Ag8P [I4/mmm], neutral Ag vacancy (next to 11 Ag and 1 P), 27-atom cell, Ag-rich by DFT-LDA (remark: doubtful: it includes the strain energy of another functional's geometry) → ΔEf 1.34 eV
ordered Mg₀.₅Hg₀.₂₅Zn₀.₂₅S [#156], neutral S vacancy (next to 1 Hg and 3 Zn), 32-site supercell, all Δμ = 0 relative to the elemental phases by DFT (PBEsol) → ΔEf 2.23 eV
CoPSe [P213], neutral Se vacancy, 48-atom cell, from the pure elements by r²SCAN+rVV10 → ΔEf 3.84 eV
Au1 La2 Li1 O2 Se2 [#115], neutral Se-on-Au antisite defect, 32-site supercell, all Δμ = 0 relative to the elemental phases by HSE06 hybrid DFT (remark: doubtful: it includes the strain energy of another functional's geometry) → ΔEf 1.75 eV
Ge4 Si1 Sn7 [#156], neutral Ge vacancy (site 3 of 4), 36-site supercell, all Δμ = 0 relative to the elemental phases by DFT (PBEsol) → ΔEf 1.51 eV
ordered Ba₀.₅Sr₁.₅Zn [#12], neutral Zn vacancy (site 1 of 2), 36-site supercell, all Δμ = 0 relative to the elemental phases by r2SCAN meta-GGA → ΔEf 0.67 eV
Mg1 Pt2 W1 [#123], neutral Mg vacancy, 32-site supercell, all Δμ = 0 relative to the elemental phases by r²SCAN+D3(BJ)+SOC → ΔEf 1.95 eV
Al1 Cu1 Ir1 Pt1 [#216], neutral Pt vacancy, 32-site supercell, all Δμ = 0 relative to the elemental phases by HSE06 hybrid DFT (remark: doubtful: it includes the strain energy of another functional's geometry) → ΔEf 2.10 eV
Bi2 Ca1 O6 Ru1 [#146], neutral F interstitial defect, 30-site supercell, all Δμ = 0 relative to the elemental phases by r2SCAN meta-GGA → ΔEf -2.63 eV
Li1 Nb2 O4 [#58], neutral Nb vacancy, 28-site supercell, all Δμ = 0 relative to the elemental phases by r2SCAN meta-GGA (remark: doubtful: it includes the strain energy of another functional's geometry) → ΔEf 3.78 eV
Al5 As2 Ga1 P4 [#156], neutral Ga-on-P antisite defect (site 1 of 4), 36-site supercell, all Δμ = 0 relative to the elemental phases by r2SCAN meta-GGA → ΔEf 3.82 eV
La2 Mg2 N1 Sb2 [#139], neutral interstitial La, 35-site supercell, all Δμ = 0 relative to the elemental phases by HSE06 hybrid DFT (remark: doubtful: it includes the strain energy of another functional's geometry) → ΔEf 3.21 eV
ordered AlP₀.₈₇₅As₀.₁₂₅ [#6], neutral interstitial As, 32-site supercell, all Δμ = 0 relative to the elemental phases by vdW-DF2 (remark: doubtful: it includes the strain energy of another functional's geometry) → ΔEf 5.53 eV
CaTi2IrO8 [Cmmm], neutral O vacancy (next to 2 Ti), 24-atom cell, from the pure elements by DFT (PBEsol) → ΔEf 0.91 eV
F6 Na2 Th1 [#162], neutral interstitial Na, 27-site supercell, all Δμ = 0 relative to the elemental phases by DFT (PBEsol) → ΔEf 1.46 eV
Pt1 Se2 Te2 Zr1 [#164], neutral Se-on-Te antisite defect, 24-site supercell, all Δμ = 0 relative to the elemental phases by PET-OMat-S (machine-learned potential) (remark: doubtful: it includes the strain energy of another functional's geometry) → ΔEf -0.05 eV
As1 Pt5 Zn1 [#123], neutral interstitial Pt, 28-site supercell, all Δμ = 0 relative to the elemental phases by SevenNet-l3i5 (machine-learned potential) → ΔEf 1.92 eV
ordered PbSnS₀.₅Se₁.₅ [#166], neutral Sn vacancy, 32-site supercell, all Δμ = 0 relative to the elemental phases by PET-OMAD-S (machine-learned potential) → ΔEf 0.92 eV
Al1 In6 Sb7 [#44], neutral interstitial Al, 28-site supercell, all Δμ = 0 relative to the elemental phases by DFT (PBEsol) (remark: doubtful) → ΔEf 1.79 eV
P1 Pt5 Sn1 [#123], neutral Pt vacancy (12-fold site), 28-site supercell, all Δμ = 0 relative to the elemental phases by rev-vdW-DF2 (remark: doubtful: it includes the strain energy of another functional's geometry) → ΔEf -0.12 eV
La3SnO2 [I4/mmm], neutral C interstitial, 30-atom cell, from the pure elements by HSE06 hybrid DFT (remark: doubtful: it includes the strain energy of another functional's geometry) → ΔEf 1.68 eV
HfSn2Se6 [P-3m1], neutral Se vacancy (site 3 of 3), 36-atom cell, from the pure elements by rVV10 → ΔEf 0.97 eV
C1 N1 Sc4 [#10], neutral interstitial N, 24-site supercell, all Δμ = 0 relative to the elemental phases by vdW-DF2 (remark: doubtful: it includes the strain energy of another functional's geometry) → ΔEf -3.09 eV
B2 Mo1 Sc1 [#38], neutral Mo vacancy, 28-site supercell, all Δμ = 0 relative to the elemental phases by r2SCAN meta-GGA → ΔEf 4.09 eV